DFT results

MgAg5Ga6 in C2/m, monoclinic, neutral point defect V_Ga (site 2 of 2), 36-atom host supercell, chemical potentials taken from the elemental phases / HSE06 (remark: doubtful: it includes the strain energy of another functional's geometry) / E_form 0.33 eV
MgY3Ag4 in P4/mmm, neutral Y vacancy (site 1 of 3), 32-atom cell, from the pure elements / LDA (remark: doubtful: it includes the strain energy of another functional's geometry) / E_form 2.35 eV
In5Al3As6Sb2 in P1, triclinic, neutral point defect Sb_i, 32-atom host supercell, chemical potentials taken from the elemental phases / r2SCAN (remark: doubtful: the cell, or its vacuum, may be too small for this result) / E_form 3.65 eV
Ge5Si2C in Cmm2, orthorhombic, neutral point defect Cu_i, 32-atom host supercell, chemical potentials taken from the elemental phases / r2SCAN / E_form 1.38 eV
InGa7As3Sb5 in Pm, neutral Sb vacancy (site 2 of 5), 32-atom cell, from the pure elements / r2SCAN / E_form 2.31 eV
TcSi in P213, neutral Tc vacancy, 32-atom cell, Tc-rich / r2SCAN / E_form 2.13 eV
La3Rh7Au2 in C2/m, monoclinic, neutral point defect La_Rh (6-fold site), 36-atom host supercell, chemical potentials taken from the elemental phases / HSE06 (remark: doubtful: it includes the strain energy of another functional's geometry) / E_form 1.36 eV
MnPd14Ag in P4/mmm, tetragonal, neutral point defect V_Pd (site 1 of 5), 32-atom host supercell, chemical potentials taken from the elemental phases / r2SCAN / E_form 1.34 eV
BeHgS2 in R3m, rhombohedral, neutral point defect Hg_i, 28-atom host supercell, chemical potentials taken from the elemental phases / HSE06 (remark: doubtful: it includes the strain energy of another functional's geometry) / E_form 2.66 eV
In5AlP6 in Pmm2, orthorhombic, neutral point defect Al_P (site 3 of 4), 24-atom host supercell, chemical potentials taken from the elemental phases / r2SCAN / E_form 2.98 eV
MgTi2C in P63/mmc, neutral Mg vacancy, 32-atom cell, from the pure elements / LAK (remark: doubtful: it includes the strain energy of another functional's geometry) / E_form 2.00 eV
CsMnF4 in P4/n, neutral Mn vacancy, 24-atom cell, from the pure elements / r2SCAN (remark: doubtful: the cell, or its vacuum, may be too small for this result) / E_form 8.68 eV